We ran r2SCAN meta-GGA on Ir2 Si2 Sr1 (space group Fddd) and found that its average QTAIM charge of Sr is 1.45 e, its average QTAIM charge of Ir is -1.93 e and its average QTAIM charge of Si is 1.20 e.
We ran r2SCAN meta-GGA on La2Ta2O7F2 (space group C2/m) and found that its average QTAIM charge of La is 2.28 e, its average QTAIM charge of Ta is 3.03 e, its average QTAIM charge of O is -1.29 e and its average QTAIM charge of F is -0.81 e.
We ran r2SCAN meta-GGA on Ag5 Ca3 Ga6 (space group Immm) and found that its average QTAIM charge of Ca is 1.40 e, its average QTAIM charge of Ag is -0.65 e and its average QTAIM charge of Ga is -0.16 e.
We ran r2SCAN+U+rVV10 on C6H12N2NiO6 (space group P21) and found that its average QTAIM charge of N is -1.17 e, its average QTAIM charge of H is 0.28 e, its average QTAIM charge of Ni is 1.29 e, its average QTAIM charge of C is 0.86 e and its average QTAIM charge of O is -1.25 e.